Simulation summary

- tetragonal CoNiCuAl (space group I-4m2): DFT (PBE) density of electronic states g(E) within roughly 0.2 eV on either side of the Fermi level 1.197 states/eV per atom, Fermi velocity averaged over the Fermi surface 1.849 10⁵ m/s, spin polarization P close to the Fermi level -63.89 %, maximum atom-resolved spin moment 0.726 μB
- tetragonal Ir2Pd (space group I4/mmm), under uniaxial strain of -1.5% in the [001] direction: SCAN density of electronic states g(E) within roughly 0.2 eV on either side of the Fermi level 1.056 states/eV per atom, energy relative to the unstrained structure 2.795 meV per atom, axial stress under uniaxial loading (tensile positive) -4.662 GPa
- tetragonal copper indium oxide (CuInO2) (space group P4mm): DFT (PBEsol) density of electronic states g(E) within roughly 0.2 eV on either side of the Fermi level 0.302 states/eV per atom, Fermi velocity averaged over the Fermi surface 5.528 10⁵ m/s
- ZrNbTi2Si4 (space group Pmmm): DFT (PBE) density of electronic states g(E) within roughly 0.2 eV on either side of the Fermi level 0.551 states/eV per atom
- hexagonal Nb3CN2 (space group P-6m2), -1.5% (0001) biaxial strain: DFT (PBE) density of electronic states g(E) within roughly 0.2 eV on either side of the Fermi level 0.401 states/eV per atom, energy relative to the unstrained structure 11.27 meV per atom, mean biaxial stress (tension positive) -10.97 GPa
- cubic elemental silver (Ag) (space group Fm-3m): DFT (PBEsol) density of electronic states g(E) within roughly 0.2 eV on either side of the Fermi level 0.263 states/eV per atom, Fermi velocity averaged over the Fermi surface 14.19 10⁵ m/s, Voigt–Reuss–Hill shear modulus 34.90 GPa, VRH Young's modulus 95.40 GPa, stiffness matrix element C12 106.8 GPa, stiffness matrix element C44 53.32 GPa [experimental value: shear modulus 29 GPa (polycrystal, cast block, average over directions, torsion), Young's modulus 75 GPa (annealed), C12 92 GPa (cubic, 298 K), C44 46 GPa (single crystal, 300 K)]
- monoclinic PtNiGe2 (space group P2_1/m), -1% (001) biaxial strain: SCAN density of electronic states g(E) within roughly 0.2 eV on either side of the Fermi level 0.355 states/eV per atom
- trigonal HfSeTe (space group P-3m1), keeping the MoSeTe lattice: DFT (LDA) density of electronic states g(E) within roughly 0.2 eV on either side of the Fermi level 0.772 states/eV per atom